Simulation summary

crystal	case	theory	remark	result
hydrogenated amorphous silicon carbon nitride (SiCN:H) with 39 at.% H (model composition Si36N22C28H54)	reaction Si-N + HBr → Si-Br + H-N of one molecule with one Si-N bond, one site chosen for a low-lying TS, bond length 1.76 Å, attacked Si neighbors: 1 H + 1 N + 2 C, leaving N neighbors: 3 Si, angles to the bond: 112°, 128°	transition-state theory on r²SCAN+rVV10	not checked against measurements; the glass is a bond-switching model; the molecule is no longer intact at the start; rough, as the saddle's unstable mode wasn't resolved; a higher saddle may lie on the way; no tunnelling or back reaction	decadic logarithm of the kinetic prefactor in s⁻¹ with the zero-point vibrational term at 25 °C 12.3; log₁₀ k (k in s⁻¹, from the reactant complex, 400 °C) 6.7; decadic logarithm of the kinetic prefactor in s⁻¹ with the zero-point vibrational term at 400 °C 12.5; log₁₀ k (k in s⁻¹, from the reactant complex, 900 °C) 9.2; decadic logarithm of the kinetic prefactor in s⁻¹ with the zero-point vibrational term at 900 °C 12.5
Ir(111), with a quarter layer of O in fcc hollows (2×2)	surface O atom (bonded to 3 Ir, and to Hf of the adsorbate; 0.2 Å above the adsorbate-free surface's top heavy atom) beside intact adsorbed HfCp(NMe2)3, coverage 0.98 per nm²	r²SCAN on r²SCAN+rVV10 geometries	-	ground-state q_Bader(O) -1.01 e; Bader charge on O in the core-hole state, including the charge of the hole -0.74 e
hydroxylated α-cristobalite SiO2(101) (single silanols, 4.9 OH/nm²)	band of the bend of CH bonded to two C and Hf (mixed with the C-C stretch of CH bonded to two C and Hf; the 3rd highest in wavenumber of 5 such; 2 modes per cell) at the reacting site before the step O-Hf(C5H5)(NMe2)2* → O-HfH(C5H5)(NMe2)* + MeN=CH2 (earlier: HfCp(NMe2)3 binds at O-H and loses NMe2 as HNMe2), lateral cell size 1.6 nm²	r²SCAN+rVV10	such values missed their lab check in r2SCAN+rVV10	harmonic frequency ω of the band's lowest-frequency mode 1030 1/cm; harmonic wave number of the uppermost mode in the band 1046 1/cm
Si substituting for Sc at the coincidence interface of Al3Sc(111) with N-terminated WC-type TaN(0001)	one solute atom per 0.87 nm², matched at 1:4 surface cells, rotated by 0°, TaN strained by -1.6% and -1.6%	RPBE	not checked against measurements; an idealized interface, with no sites tried inside the TaN	solute segregation energy to the energetically preferred site from a substitutional site in bulk Al3Sc (negative if bound) -0.61 eV
fluorinated β-Ga2O3(010), with 2.9 terminal F and 8.7 bridging F per nm²	etch step HF(g) → F (on 1 Ga) + H (on 1 O) (HF splitting its H-F bond, starting over Ga and O), periodic slab with a lateral area of 1.37 nm²	transition-state theory on RPBE//r²SCAN+rVV10	not checked against measurements; a higher saddle may lie on the way; the surface is metastable, as it has a lower form	log10 of the reaction rate per free site in s⁻¹ from the gas phase at 1 Torr and 600 °C 0.4; log₁₀[k(25 °C)/s⁻¹] for reaction from the adsorbed complex -4.0; log₁₀[k(250 °C)/s⁻¹] for reaction from the adsorbed complex 3.3; log₁₀[k(600 °C)/s⁻¹] for reaction from the adsorbed complex 7.3
free pair of neutral bromine and yttrium atoms	ΔE = E_pair − ΣE_atom, lowest electronic state identified	scalar-relativistic LDA	not checked against measurements	interaction energy at a separation of 0.3 Å 8645.0 eV; interaction energy at a separation of 0.35 Å 5820.9 eV; interaction energy at a separation of 0.4 Å 4028.7 eV; interaction energy at a separation of 0.45 Å 2906.9 eV; interaction energy at a separation of 0.5 Å 2158.8 eV; interaction energy at a separation of 0.6 Å 1151.8 eV
ferroelectric orthorhombic hafnia	V_O, on O bonded to 4 Hf at 2.18 Å on average, magnetization 0 μB per cell at charge 0 and 1 μB per cell at charge -1	HSE06	such barriers missed their lab check, and real ones can be far lower	height of the crossing point above the initial-state minimum in the configuration coordinate diagram, electron capture at q = 0 0.00 eV; Eb (Marcus), electron capture, q = 0 0.00 eV
free pair of neutral aluminum and iron atoms	lowest-lying state found, central collision (b = 0), energy in the centre-of-mass frame	scalar-relativistic r²SCAN	not checked against measurements	classical turning point at 1000 eV 0.4381 Å; classical turning point at 3000 eV 0.2897 Å